According to LDA, a 2D slab of berndtite (tin disulfide) (P-3m1) (1L) (remark: doubtful: it includes the strain energy of another functional's geometry) has a formation energy of -0.5 eV per atom.
At the PBEsol level, PbSnZr2Sr4O12 (P4/m) (remark: doubtful: it includes the strain energy of another functional's geometry) shows a formation energy of -2.7 eV per atom.
At the PET-MAD-S 1.6 (machine-learned potential) level, ordered In0.4Ga0.6P (Cm) shows a formation energy of -0.4 eV per atom.
At the LDA level, ordered Hf0.8Zr0.2Se2 (C2/m) (remark: doubtful: it includes the strain energy of another functional's geometry) shows a formation energy of -1.4 eV per atom.
At the PBE+D3(BJ) level, V2PAsS6 (Cm) shows a formation energy of -0.6 eV per atom.
According to MACE-MPA-0+D3(BJ) (machine-learned potential), the zinc cadmium mercury sulfide Zn3Cd2HgS6 (Pm) has a formation energy of -0.7 eV per atom.
According to RPBE, ordered Mg0.5Zn0.5F2 (P-421m) (remark: doubtful: it includes the strain energy of another functional's geometry) has a formation energy of -2.9 eV per atom.
At the PBEsol level, the titanium tantalum niobium oxide Ti2TaNbO8 (Pm) shows a formation energy of -2.9 eV per atom.
According to PBE, fluorite-type nickel disilicide (remark: doubtful: it includes the strain energy of another functional's geometry) has a formation energy of -0.3 eV per atom. When it is measured, the formation enthalpy is -20.7 kcal/mol (CaF2 type).
At the r2SCAN level, the iridium nickel silicide IrNiSi (P-62m) shows a formation energy of -0.5 eV per atom.
At the MACE-MPA-0 (machine-learned potential) level, a sheet of NbWS4 (Pm) (1 layer) (remark: doubtful: it includes the strain energy of another functional's geometry) shows a formation energy of -0.9 eV per atom.
At the rev-vdW-DF2 level, a 2D slab of tungsten dioxydibromide (WO2Br2) (Pmma) (1L) shows a formation energy of -1.6 eV per atom.
According to PBE, ReSTe (F-43m) has a formation energy of -0.4 eV per atom.
At the LDA level, cadmium tin arsenide (CdSnAs2) (R-3m) shows a formation energy of 0.0 eV per atom. Measurements on CdSnAs2 (I-42d) find a formation enthalpy of -60.7 kJ/mol.
At the PBEsol level, Ni2Ti2GeSi (P21/m) (remark: doubtful: it includes the strain energy of another functional's geometry) shows a formation energy of -0.8 eV per atom.
According to PBE+D3(BJ), a sheet of Mg4CaZnCl12 (remark: doubtful: it includes the strain energy of another functional's geometry) has a formation energy of -1.9 eV per atom.
At the LAK level, AlIn4PAs4 (Imm2) (remark: doubtful: it includes the strain energy of another functional's geometry) shows a formation energy of -0.5 eV per atom.
According to MACE-MPA-0 (machine-learned potential), the nickel zinc antimonide NiZnSb (F-43m) has a formation energy of -0.2 eV per atom.
According to PBE, WGeSi (I4mm) (remark: doubtful: it includes the strain energy of another functional's geometry) has a formation energy of -0.1 eV per atom.
At the revPBE+D3 level, InGa2Sb3 (P3m1) (remark: doubtful: it includes the strain energy of another functional's geometry) shows a formation energy of -0.1 eV per atom.
At the PET-MAD-S 1.6+D3(BJ) (machine-learned potential) level, ZrGeSi4N8 (Pm) shows a formation energy of -1.1 eV per atom.
At the PET-OMAD-S (machine-learned potential) level, V3B2 (P4/mbm) shows a formation energy of -0.8 eV per atom. Measurements on it find a formation enthalpy of -303.76 kJ/mol, or -0.62965 eV/atom (298 K).
According to PBE, the lanthanum yttrium zirconium oxide La3YZr4O14 (R-3m) has a formation energy of -3.5 eV per atom.
According to PET-MAD-S 1.6 (machine-learned potential), ordered Si2.5Ge0.5N4 (R-3m) has a formation energy of -0.9 eV per atom.